DFT (LDA) predicts that the (110) surface of BaCaZn (P4/mmm) (5.5 Å film) has a theoretical band gap of 0.00 eV. DFT-HSE06 predicts that BaMg<sub>2</sub>Zn<sub>2</sub>Ge<sub>2</sub>(11-20) (R-3m, No. 166) (film thickness 4.5 Å) has a theoretical band gap of 0.52 eV. DFT-HSE06 gives the (100) surface of SrPd2P4 (I4/mmm) (13.8 Å film) (remark: doubtful) a theoretical band gap of 0.44 eV. DFT-HSE06 gives a (001)-oriented film of CrRh<sub>2</sub> (thickness ≈ 11 Å, V substituted for the outermost Cr) a theoretical band gap of 0.00 eV. HISS predicts that TiNb (I4/mmm, No. 139) has a theoretical band gap of 0.00 eV. DFT-HSE06 gives Ni<sub>7</sub>Al(100) (I4/mmm, No. 139) (film thickness 7.0 Å) a theoretical band gap of 0.00 eV. BLYP predicts that Pd<sub>2</sub>PtB<sub>2</sub> (C2, No. 5) has a theoretical band gap of 0.00 eV. DFT-HSE06 predicts that ZrTaC(110) (C2/m, No. 12) (film thickness 9.1 Å) has a theoretical band gap of 0.00 eV. DFT-HSE06 gives Y<sub>2</sub>TeS(11-20) (R3m, No. 160) (film thickness 5.9 Å) a theoretical band gap of 0.00 eV. WC gives PbGe<sub>3</sub>Se<sub>3</sub>Te (Cm, No. 8) (remark: doubtful: the cells may differ in a second way, such as a distortion that only some of them made, so their differences needn't come from the stated change) a theoretical band gap of 0.25 eV. DFT (LDA) predicts that Ga<sub>5</sub>BN<sub>6</sub> (P-62m, No. 189) has a theoretical band gap of 1.88 eV. HSE12 predicts that BaIn<sub>2</sub>Te<sub>4</sub>(100) (P4/nbm, No. 125) (film thickness 12.7 Å) has a theoretical band gap of 2.20 eV.